Simulation summary

- an O vacancy in amorphous In-Si oxide (In:Si = 14:1), mean over sites: DD-PBE0 (remark: a learned potential made the glass; leaves out levels buried in the valence band, so may be too shallow; some of its traps are shallow in r2SCAN, and may ionise in a larger cell) filled KS defect level referenced to the conduction-band minimum, charge 0 -1.46 eV
- H interstitial in 3:1:2 (In:W:Zn) amorphous In-W-Zn oxide, mean over sites: HSE06 (relaxed in HSE06) (remark: a learned potential made the glass; not checked against measurements; leaves out levels buried in the valence band, so may be too shallow) filled Kohn-Sham defect level relative to the conduction band minimum, charge -1, as a hydroxyl beside two trapped electrons -1.61 eV